SrMg4AgZn2 in R-3m, no. 166, In_Ag center, site fraction 1/4 by HSE06 -> substitution energy 0.2 eV
Pd6BiO8 in Fm-3m, no. 225, Bi_Pd^{×} center, 30-atom supercell, elemental reference states by r2SCAN -> formation energy -0.6 eV